At the r2SCAN+U level, CrKH₂F₆ [No. 15] shows a conduction-band mass along the layers of 25 mₑ, a me* (DOS) of 17 mₑ, an effective density of states in the conduction band at 300 K of 1.8e+21 cm⁻³, a gap to the next-higher conduction band in the same spin channel of 0.00 eV, an E_CBM(opposite spin) − E_CBM of 1.08 eV and a hole eff. mass of 19 mₑ.

At the r2SCAN+U level, V₂Mn₂BaO₈ [No. 142] shows a 5p orbital population per Ba atom (occupied states) of 5.9, a band center ε_5p − E_VBM of occupied Ba states of -11.58 eV, a 3d orbital population per Mn atom (occupied states) of 5.1, a band center ε_3d − E_VBM of occupied Mn states of -2.41 eV, a 3d orbital population per V atom (occupied states) of 2.9 and a band center ε_3d − E_VBM of occupied V states of -4.29 eV.

At the r2SCAN level, Cu4OF6 [P1] shows an electron mass parallel to the b-axis of 3.8 mₑ and an electron m* at 3° relative to the c axis of 24 mₑ.

According to r2SCAN, NiCeB₄ [No. 139] has a modulus of elasticity in shear of 156 GPa, an elastic modulus of 370 GPa, a ν of 0.19, a calculated density of 6.50 g/cm³, a bulk modulus under hydrostatic loading of 198 GPa and a Ranganathan–Ostoja-Starzewski anisotropy index of 0.08.